compound, symmetry, functional, ε1 at 633 nm, imaginary dielectric function ε2(633 nm)
FeIr8, I4/mmm, r2SCAN, -22, 40
LaNi2GaN, Cmcm, r2SCAN, -4.6, 18
Hf4IrAg, P4/mmm, r2SCAN, 4.8, 20
TiTa2Mo, P4/mmm, r2SCAN, -2.5, 20
ScTi2, Cmcm, r2SCAN, 2.4, 24
Ti2IrIn, P4/mmm, r2SCAN, 2.9, 29
Tm3Ni7B2, P63/mmc, r2SCAN, -4.8, 23
nickel monosilicide, Pmmn, r2SCAN, 1.7, 23
β-cerium disulfide, -, r2SCAN, 9.9, 1.0
LaMgAg2, Amm2, r2SCAN, -8.9, 13
Ti2Cu2Zn, I4/mmm, r2SCAN, -7.4, 28
SrYIn2, P4/mmm, r2SCAN, -2.8, 26
Ba2Ag4SnGe3, P-4m2, r2SCAN, -5.3, 8.0
Sr5Ga5Bi, P-6m2, r2SCAN, -1.9, 23
Pd14GaAl, P4/mmm, r2SCAN, -14, 20
Ba4Cu3In, Pmm2, r2SCAN, -5.3, 12
Ru2NbAl, P4/mmm, r2SCAN, 28, 24
Ho4Ni2InGe4, C2/m, r2SCAN, 5.8, 21
Cu5ZnAl4, P4/mmm, r2SCAN, -16, 40
YMg4Ag, P-62m, r2SCAN, -11, 18
Pt2Cu, Pnma, r2SCAN, -16, 19
AuAsSe, Cm, r2SCAN+rVV10, 4.6, 17
AuZnAl, F-43m, r2SCAN, -20, 4.9
NbAuAl, I4mm, r2SCAN, 1.6, 24